Calculated properties

Task: estimate the DFT-PBEsol result for Na2TaNbO6 (R3, #146).
Answer: mean electron effective mass 0.61 m_e

Task: estimate the PBE+D3(BJ) result for Bi4ZnCdS8 (I-4, #82) (remark: doubtful).
Answer: mean electron effective mass 0.24 m_e

Task: estimate the rev-vdW-DF2 result for GeSb2Se4 (R3m, #160) (remark: doubtful: the gap is so narrow that the bands may be inverted).
Answer: mean electron effective mass 0.16 m_e

Q: What does DFT (LDA) give for SnZnS2 (R3m, #160) (remark: doubtful)?
A: The mean electron effective mass is 0.44 m_e.